When the Rh(EtCp)(chd)/N2H4 thermal ALD process for Rh on Rh(111) (doses: 10 Pa for 2 s then 100 Pa for 10 s, with 5 s purges, chd: 1,3-cyclohexadiene) is calculated with a mean-field microkinetic model on r2SCAN+rVV10//rev-vdW-DF2 (worse than guessing on published processes) (remark: this model missed its lab check; the model has no sink for the precursor's carbon, so any that stays limits growth; the slab's lower magnetic state isn't used; self-limited growth), the net per-cycle Rh growth at 400 °C is 2.0 atoms/nm².